CaSnO3 [R-3c] was studied in r²SCAN, where its mean atoms-in-molecules (AIM) basin volume for Ca equals 12.1 Å³, its mean atoms-in-molecules (AIM) basin volume for Sn equals 9.5 Å³ and its mean atoms-in-molecules (AIM) basin volume for O equals 13.7 Å³.
Ca4CuIn12 [Im-3m] was studied in r²SCAN, where its mean atoms-in-molecules (AIM) basin volume for Ca equals 15.0 Å³, its mean atoms-in-molecules (AIM) basin volume for Cu equals 17.3 Å³ and its mean atoms-in-molecules (AIM) basin volume for In equals 29.0 Å³.
Within r²SCAN, Ga4Bi [Imma] is found to have a mean atoms-in-molecules (AIM) basin volume for Ga of 18.9 Å³ and a mean atoms-in-molecules (AIM) basin volume for Bi of 30.1 Å³.
Within r²SCAN, La4Rh2Ga [Cc] is found to have a mean atoms-in-molecules (AIM) basin volume for La of 25.2 Å³, a mean atoms-in-molecules (AIM) basin volume for Rh of 30.1 Å³ and a mean atoms-in-molecules (AIM) basin volume for Ga of 29.6 Å³.
Within r²SCAN, Ca2Ir2In3Ge [Cm] is found to have a mean atoms-in-molecules (AIM) basin volume for Ca of 13.8 Å³, a mean atoms-in-molecules (AIM) basin volume for Ir of 26.6 Å³, a mean atoms-in-molecules (AIM) basin volume for In of 23.5 Å³ and a mean atoms-in-molecules (AIM) basin volume for Ge of 19.9 Å³.
YNiAl [P-62m] was studied in r²SCAN, where its mean atoms-in-molecules (AIM) basin volume for Y equals 15.4 Å³, its mean atoms-in-molecules (AIM) basin volume for Ni equals 23.6 Å³ and its mean atoms-in-molecules (AIM) basin volume for Al equals 15.1 Å³.
Within r²SCAN, Ba3ZnGe3 [C2/m] is found to have a mean atoms-in-molecules (AIM) basin volume for Ba of 29.5 Å³, a mean atoms-in-molecules (AIM) basin volume for Zn of 21.2 Å³ and a mean atoms-in-molecules (AIM) basin volume for Ge of 32.8 Å³.
Within r²SCAN, CsAg2AsO4 [I-42m] is found to have a mean atoms-in-molecules (AIM) basin volume for Cs of 28.6 Å³, a mean atoms-in-molecules (AIM) basin volume for Ag of 20.4 Å³, a mean atoms-in-molecules (AIM) basin volume for As of 8.0 Å³ and a mean atoms-in-molecules (AIM) basin volume for O of 14.3 Å³.
Within r2SCAN+U+rVV10, Ag6NiCl12 [R-3] is found to have a mean atoms-in-molecules (AIM) basin volume for Ag of 18.1 Å³, a mean atoms-in-molecules (AIM) basin volume for Ni of 10.0 Å³ and a mean atoms-in-molecules (AIM) basin volume for Cl of 25.3 Å³.
B2 ScZn [Pm-3m] was studied in r²SCAN, where its mean atoms-in-molecules (AIM) basin volume for Sc equals 12.3 Å³ and its mean atoms-in-molecules (AIM) basin volume for Zn equals 24.6 Å³.
Within r²SCAN, Y3CuGe3 [C2/m] is found to have a mean atoms-in-molecules (AIM) basin volume for Y of 16.6 Å³, a mean atoms-in-molecules (AIM) basin volume for Cu of 16.7 Å³ and a mean atoms-in-molecules (AIM) basin volume for Ge of 26.7 Å³.
SrAl2H8 [C2/m] was studied in r²SCAN, where its mean atoms-in-molecules (AIM) basin volume for Sr equals 19.1 Å³, its mean atoms-in-molecules (AIM) basin volume for Al equals 5.8 Å³ and its mean atoms-in-molecules (AIM) basin volume for H equals 12.5 Å³.
Within r²SCAN, NaPrO2 [I41/amd] is found to have a mean atoms-in-molecules (AIM) basin volume for Na of 9.0 Å³, a mean atoms-in-molecules (AIM) basin volume for Pr of 17.9 Å³ and a mean atoms-in-molecules (AIM) basin volume for O of 18.4 Å³.
Within r²SCAN, Sc4RuGa3 [P4/mmm] is found to have a mean atoms-in-molecules (AIM) basin volume for Sc of 11.5 Å³, a mean atoms-in-molecules (AIM) basin volume for Ru of 24.3 Å³ and a mean atoms-in-molecules (AIM) basin volume for Ga of 24.8 Å³.
Within r²SCAN, La2SnSi [P21/m] is found to have a mean atoms-in-molecules (AIM) basin volume for La of 26.2 Å³, a mean atoms-in-molecules (AIM) basin volume for Sn of 34.3 Å³ and a mean atoms-in-molecules (AIM) basin volume for Si of 29.9 Å³.
Within r2SCAN+rVV10, LaRuSb3 [Pbcm] is found to have a mean atoms-in-molecules (AIM) basin volume for La of 22.7 Å³, a mean atoms-in-molecules (AIM) basin volume for Ru of 18.2 Å³ and a mean atoms-in-molecules (AIM) basin volume for Sb of 27.8 Å³.